First-principles data

[DFT-HSE06] Sr7ZnAl12O24Se2 (No. 160): calculated energy band gap = 3.91 eV